Computed values

[BEEF-vdW] CaAuZn2 [Cmcm, orthorhombic] (remark: doubtful: it includes the strain energy of another functional's geometry): formation energy = -0.43 eV/atom